Simulation summary

formula; system; theory; remark; result
reaction Ru(PhEt)(chd)* → Ru(chd)* + PhEt* on Ru(10-15) precovered with 5.9 O per nm²; 1.69 nm² cell, PhEt: ethylbenzene, chd: 1,3-cyclohexadiene; rev-vdW-DF2; "the layer rearranges into a higher form than its reference, and a lower one may exist; the search may have missed a lower arrangement of the layer"; "d(Ru–C) at the transition state for the bond being cleaved 3.04 angstrom; rigid-slab imaginary frequency at the first-order saddle point, given as a positive number 63 cm⁻¹; total net Bader charge of the adsorbed species in the TS geometry -0.13 e; ΔE_ZPE‡ for the forward reaction -0.02 eV"
reaction Ru(C2H5)Cl3* + H* → RuCl3* + C2H6* on the Al/Ru-terminated RuAl(110) surface; -; rev-vdW-DF2; "the saddle is only one stage's, and another may be higher; DFT didn't follow the whole path"; "d(Ru–C) at the transition state for the bond being cleaved 2.26 angstrom; length of the forming C-H bond in the transition state 1.51 angstrom; rigid-slab imaginary frequency at the first-order saddle point, given as a positive number 467 cm⁻¹; total net Bader charge of the adsorbed species in the TS geometry -1.23 e; ΔE_ZPE‡ for the forward reaction 0.03 eV"